Simulation summary

Q: What does r2SCAN+U give for MnCr3(PO4)6 [No. 1]?
A: The Pugh's ductility index (B/G) is 1.35, the longitudinal sound velocity is 6.45 km s⁻¹, the transverse elastic wave velocity vt is 3.94 km s⁻¹, the mean acoustic wave velocity is 4.35 km s⁻¹, the Debye temperature TD is 564 K and the κph,min is 1.5 W/(m K).

Task: estimate the r2SCAN+rVV10 result for ZrTe5 [No. 63].
Answer: Pugh's ductility index (B/G) 2.03, longitudinal sound velocity 2.63 km s⁻¹, transverse elastic wave velocity vt 1.43 km s⁻¹, mean acoustic wave velocity 1.60 km s⁻¹, Debye temperature TD 147 K and κph,min 0.29 W/(m K)

Q: What does DFT-r2SCAN give for Sr3Ge2O7 [No. 139]?
A: The Pugh's ductility index (B/G) is 1.59, the longitudinal sound velocity is 6.87 km s⁻¹, the transverse elastic wave velocity vt is 4.02 km s⁻¹, the mean acoustic wave velocity is 4.46 km s⁻¹, the Debye temperature TD is 577 K and the κph,min is 1.6 W/(m K).

Task: estimate the DFT-r2SCAN result for Sr3HoRhO6 [No. 167].
Answer: Pugh's ductility index (B/G) 1.80, longitudinal sound velocity 5.57 km s⁻¹, transverse elastic wave velocity vt 3.15 km s⁻¹, mean acoustic wave velocity 3.50 km s⁻¹, Debye temperature TD 431 K and κph,min 1.1 W/(m K)

Task: estimate the DFT-r2SCAN result for ScTiNi2Sn2 [No. 160] (remark: metallic, and in good metals electrons carry most of the heat).
Answer: Pugh's ductility index (B/G) 2.06, longitudinal sound velocity 5.34 km s⁻¹, transverse elastic wave velocity vt 2.90 km s⁻¹, mean acoustic wave velocity 3.23 km s⁻¹, Debye temperature TD 366 K and κph,min 0.90 W/(m K)

Task: estimate the DFT-r2SCAN result for Mn2GaS4 [No. 227] (remark: metallic, and in good metals electrons carry most of the heat).
Answer: Pugh's ductility index (B/G) 2.55, longitudinal sound velocity 5.78 km s⁻¹, transverse elastic wave velocity vt 2.94 km s⁻¹, mean acoustic wave velocity 3.29 km s⁻¹, Debye temperature TD 367 K and κph,min 0.91 W/(m K)

Q: What does DFT-r2SCAN give for HfZrNiIr [F-43m] (remark: metallic, and in good metals electrons carry most of the heat)?
A: The Pugh's ductility index (B/G) is 4.82, the longitudinal sound velocity is 4.20 km s⁻¹, the transverse elastic wave velocity vt is 1.69 km s⁻¹, the mean acoustic wave velocity is 1.92 km s⁻¹, the Debye temperature TD is 222 K and the κph,min is 0.64 W/(m K).

Q: What does r2SCAN+U give for ZrV2F8 [C2/m]?
A: The Pugh's ductility index (B/G) is 2.54, the longitudinal sound velocity is 5.16 km s⁻¹, the transverse elastic wave velocity vt is 2.62 km s⁻¹, the mean acoustic wave velocity is 2.94 km s⁻¹, the Debye temperature TD is 370 K and the κph,min is 1.0 W/(m K).